First-principles data

## dissociative electron attachment to gas-phase AlCl2(OCH2CF3) yielding Cl⁻ and AlCl(OCH2CF3)
CCSD(T)//ωB97X-D3(BJ) results
remark: not checked against measurements
0 K thermochemical threshold energy: 1.59 eV

## α-PbO<sub>2</sub>-type polymorph of TiO<sub>2</sub> with 1 V-for-Ti and 1 N-for-O substitutions in 16 f.u., relaxed to zero stress, lowest-energy configuration sampled
DFT (LDA) results
remark: the same calculation in r2SCAN+rVV10 missed its lab check; these methods wrongly put other TiO2 phases below rutile; the α-PbO2-type cell's phonons weren't tested
total energy referenced to the rutile polymorph: -25.3 meV per formula unit

## 4H-SiC in P63mc, Nb on Si's site, 4H polytype, quasi-cubic (k) Si site, neutral, 1 unpaired electron
r2SCAN + T-matrix results
remark: not checked against measurements; leaves out scattering by the defect's spin or reorientation; rough, as its electronic state depends on the k-points; the force constants are rough
lowest-lying phonon scattering resonance frequency, phase-shift derived, sharp or broad: 3.5 THz

## interstitial hydrogen close to the interface of a-HfO<sub>2</sub> on 1L WS<sub>2</sub>, ML WS<sub>2</sub>, d = 0.4 Å from interface 2, coordinated by 1 O for q = +1 and by 1 Hf for q = -1
HSE06+D3(BJ) results
remark: one site in one model; one charge is only metastable; this method missed its lab check
(+1/0) charge transition level above the VBM of monolayer WS<sub>2</sub>: 4.19 eV
ε(+1/0) below the CBM of monolayer WS<sub>2</sub>: -2.12 eV
(+1/0) charge transition level above the VBM of amorphous HfO<sub>2</sub>: 5.54 eV
trap depth below the conduction band of amorphous HfO<sub>2</sub>, +1/0 transition: 0.02 eV
(+1/-1) charge transition level above the VBM of monolayer WS<sub>2</sub>: 2.72 eV
ε(+1/-1) below the CBM of monolayer WS<sub>2</sub>: -0.65 eV